First-principles data

Q: What does GGA-PBEsol give for the (0001) surface of PuCl3 in P63/m (6.2 Å film)?
A: The net magnetic moment μ is 1.25 Bohr magnetons per atom.

Q: What does GGA-PBEsol give for the (110) facet of MnAu₂Ga in No. 225 (film thickness 6.7 Å)?
A: The net magnetic moment μ is 1.05 Bohr magnetons per atom.

Task: estimate the GGA-PBEsol result for the (010) facet of WCrO₄ in No. 65 (film thickness 6.7 Å) (remark: not the ground state).
Answer: net magnetic moment μ 0.61 Bohr magnetons per atom

Q: What does LDA give for the (100) facet of Co₂Pt in No. 62 (film thickness 5.1 Å)?
A: The net magnetic moment μ is 1.35 Bohr magnetons per atom.

Task: estimate the vdW-DF-cx result for the (110) surface of Ni2P2O7 in C2/m (5.0 Å film) (remark: not the ground state).
Answer: net magnetic moment μ 0.36 Bohr magnetons per atom

Q: What does optPBE-vdW give for Y₅Ir₂O₁₂ in No. 12?
A: The net magnetic moment μ is 0.03 Bohr magnetons per atom.

Task: estimate the r²SCAN result for the (001) facet of CoPd₂ in No. 71 (film thickness 4.0 Å).
Answer: net magnetic moment μ 1.06 Bohr magnetons per atom

Q: What does mTASK give for cubic perovskite RbUO₃?
A: The net magnetic moment μ is 0.20 Bohr magnetons per atom.

Q: What does GGA-PBEsol give for FeCo5Ni6 in Immm?
A: The net magnetic moment μ is 1.25 Bohr magnetons per atom.

Q: What does r2SCAN+rVV10 give for the (010) facet of Fe₃Si₄ in No. 12 (film thickness 9.0 Å)?
A: The net magnetic moment μ is 0.83 Bohr magnetons per atom.

Q: What does HSE06 give for the (010) facet of Sc₂MnRh₃ in No. 65 (film thickness 13.1 Å)?
A: The net magnetic moment μ is 0.81 Bohr magnetons per atom.

Q: What does GGA-PBEsol give for the (112̄0) facet of Eu₂PI in No. 166 (film thickness 8.5 Å)?
A: The net magnetic moment μ is 3.50 Bohr magnetons per atom.

Q: What does r²SCAN give for a (110) film of Ta₄Nb₄Mo (around 14 Å in thickness, indices relative to the ordered structure's axes, outermost Nb exchanged for Ti)?
A: The net magnetic moment μ is 0.50 Bohr magnetons per atom.

Q: What does r²SCAN give for the (100) facet of FePt₂Ni in No. 119 (film thickness 5.6 Å)?
A: The net magnetic moment μ is 1.25 Bohr magnetons per atom.

Task: estimate the TM result for the (101) facet of Fe₃Pt₂ in No. 139 (film thickness 7.9 Å).
Answer: net magnetic moment μ 1.98 Bohr magnetons per atom

Task: estimate the GGA-PBEsol result for the (110) surface of MnRu2Sn in Fm-3m (8.7 Å film) (remark: not the ground state).
Answer: net magnetic moment μ 0.72 Bohr magnetons per atom